Computed values

PBE0-D3(BJ)/SMD//B3LYP-D4 gives the aqueous oxidation of the Si-Si bond of Si(SiH3)(CH3)(OH)-SiH3 (a cluster model of silicon with carbon) by peracetic acid (stepwise oxidative pathway, 1 M etchant, 3 added explicit waters) (remark: this method missed its lab check; the change with temperature is unreliable) a log10(k_Eyring/s⁻¹) per bond at 80 °C with 1 mol/L etchant of -3.7.
ωB97M-V//PBE0-D3(BJ) gives the gas-phase reaction Ti(OtBu)4 + HF → TiF(OtBu)3 + tBuOH (remark: not checked against measurements; the reactants first form a complex; the barrier from the reactants' complex may be much higher) an enthalpy of activation, ΔH‡, at T = 298 K for a single step, with separated reactants as the zero of enthalpy of -24.7 kJ/mol, a ΔG^‡ at 298 K, 1 bar for one step, referenced to isolated reactants of 24 kJ/mol, a ΔG^‡ at 500 K, 1 bar for one step, referenced to isolated reactants of 58 kJ/mol and a ΔG^‡ at 700 K, 1 bar for one step, referenced to isolated reactants of 91 kJ/mol.
HSE06 on r2SCAN+rVV10 geometries gives non-polar orthorhombic (Pbcn) ZrO2 with Sc on 12.5% of the cation sites and F on 6.25% of the anion sites (stress-free, one quasi-random Zr28Sc4O60F4 cell) (remark: not checked against measurements) a theoretical band gap (counting any defect levels) of 6.1 eV.
r2SCAN+rVV10 predicts that a free-standing (100) film of 6 cation layers cut from brookite (Pbca) TiO2 (indexed on a 9.2 × 5.4 × 5.1 Å cell, with 3 HF taken up on each face per 28 Å² cell) (remark: not checked against measurements; these methods wrongly put other TiO2 phases below rutile) has an E_rel (refs. bulk P42/mnm rutile and free HF, 0 K) of -337.2 meV per cation and a ΔE_bulk of the parent crystal vs. rutile (P42/mnm) of -15.8 meV per cation.
r2SCAN+rVV10//rev-vdW-DF2 gives the reaction SiH3OC(CH3)(CHC(CH3)(O))* → SiH2OC(CH3)(CHC(CH3)(O))* + H* on Ni/Si-terminated NiSi(111) (remark: not checked against measurements; a lower, chelated state may have been missed) an energy change of the surface reaction, each species adsorbed on its own of -1.50 eV.
LC-ωPBE-D3(BJ)/SMD//B3LYP-D4 with no outer waters gives the reaction of [Co(C2H7NO)(H2O)4]²⁺ with C2H7NO in water to give [Co(C2H7NO)2(H2O)2]²⁺ and 2 H2O (ligand, in any protonation state: ethanolamine) (remark: the same calculation in ωB97M-V/SMD missed its lab check; the method's mean absolute error on like measurements is 8.8 log units) a log10 K_assoc at T = 25 °C of 7.4.
harmonic transition-state theory on RPBE//rev-vdW-DF2 predicts that the elementary step RhCl(PF3)2* → Rh(PF3)2* + Cl* on Cl-covered Rh(111) with 2.5 preadsorbed Cl atoms per nm² (supercell area of 1.57 nm²) (remark: it may split as it lands; may be too fast, as any rise to the separated fragments isn't counted) has a log10 of the forward rate constant in s⁻¹ at 200 °C of 12.3, a log10 of the forward rate constant in s⁻¹ at 300 °C of 12.4 and a log10 of the forward rate constant in s⁻¹ at 400 °C of 12.4.
LAK + Landauer transport predicts that Al at the Σ9 (221)[1-10] symmetric tilt grain boundary in fcc Cu (substituting for Cu, 1.3 solute atoms per nm²) (remark: the same calculation in r2SCAN missed its lab check on pure metals' clean boundaries; the solute hardly binds there; the solute's site lies off the boundary plane; may not be converged) has an additional specific resistance due to the solute of 0.008 fΩ m², a specific resistance of 0.263 fΩ m², an average probability of electron reflection of 23.0 % and a Landauer conductance per unit cross-sectional area of 0.8757 ×10¹⁵ S/m².